[r2SCAN meta-GGA] InGaZnO₄ (amorphous, quench rate = 3 K/ps), O atom (bonded to 1 In and 3 Zn; to 1 In and 2 Zn without the defect; 2.68 Å from the defect) at interstitial H (charge -1; as H on metal; nearest metals Ga at 1.6 Å, In at 2.1 Å, Zn at 2.6 Å, Zn at 3.2 Å and Zn at 3.3 Å) (remark: such values missed their lab check; a learned potential made the glass; usually not the lowest form at this charge; includes a lasting rearrangement of the glass): ¹⁷O quadrupole coupling constant (C_Q) = 4.36 MHz, ηQ = 0.84